[r2SCAN+rVV10] La4SnAsTe2 (P2/m): avg. Im ε_inter for λ from 800 to 2500 nm = 4.6
[r2SCAN meta-GGA] CoS2 (Pnnm): avg. Im ε_inter for λ from 800 to 2500 nm = 10
[r2SCAN meta-GGA] Fe₃Pd₂Pt (Cmmm): avg. Im ε_inter for λ from 800 to 2500 nm = 18
[r2SCAN meta-GGA] Y₂Ni₃PdP₄ (P4̄m2): avg. Im ε_inter for λ from 800 to 2500 nm = 31
[r2SCAN meta-GGA] Sr₃Pd₂P₃ (Cmcm): avg. Im ε_inter for λ from 800 to 2500 nm = 5.2
[r2SCAN meta-GGA] LaRh₂As₂ (I4/mmm): avg. Im ε_inter for λ from 800 to 2500 nm = 34
[r2SCAN meta-GGA] MoP2 (C2/m): avg. Im ε_inter for λ from 800 to 2500 nm = 15
[r2SCAN meta-GGA] ZrTi₂Ga (P4/mmm): avg. Im ε_inter for λ from 800 to 2500 nm = 51
[r2SCAN meta-GGA] Hf₄GeC₃ (P6₃/mmc): avg. Im ε_inter for λ from 800 to 2500 nm = 21
[r2SCAN meta-GGA] V₂MoCr (R3̄m): avg. Im ε_inter for λ from 800 to 2500 nm = 50
[r2SCAN meta-GGA] Hf₂BiP (R3m): avg. Im ε_inter for λ from 800 to 2500 nm = 39
[r2SCAN meta-GGA] PtZn2Ga (P63/mmc): avg. Im ε_inter for λ from 800 to 2500 nm = 14
[r2SCAN meta-GGA] Mg₃ZnGa₃ (C2/m): avg. Im ε_inter for λ from 800 to 2500 nm = 42
[r2SCAN meta-GGA] AcRu₂Si₂ (I4/mmm): avg. Im ε_inter for λ from 800 to 2500 nm = 18
[r2SCAN meta-GGA] BaSr₂Ge₄ (Immm): avg. Im ε_inter for λ from 800 to 2500 nm = 14
[r2SCAN meta-GGA] Y₄GaN₃ (P6₃/mmc): avg. Im ε_inter for λ from 800 to 2500 nm = 13
[r2SCAN+rVV10] La4Zn3Bi8 (I-42m): avg. Im ε_inter for λ from 800 to 2500 nm = 14
[r2SCAN meta-GGA] La3Au2Ge2 (C2/m): avg. Im ε_inter for λ from 800 to 2500 nm = 25
[r2SCAN meta-GGA] CeFeGe₃ (I4mm): avg. Im ε_inter for λ from 800 to 2500 nm = 34
[r2SCAN meta-GGA] IrPd₂Pt₃ (C2/m): avg. Im ε_inter for λ from 800 to 2500 nm = 83
[r2SCAN+rVV10] Co3PdSe8 (C2/m): avg. Im ε_inter for λ from 800 to 2500 nm = 26
[r2SCAN meta-GGA] Pt₂Au (P3̄m1): avg. Im ε_inter for λ from 800 to 2500 nm = 48
[r2SCAN meta-GGA] TiCoIn (P6̄2m): avg. Im ε_inter for λ from 800 to 2500 nm = 29
[r2SCAN meta-GGA] Pd₉InSb₂ (P4/mmm): avg. Im ε_inter for λ from 800 to 2500 nm = 43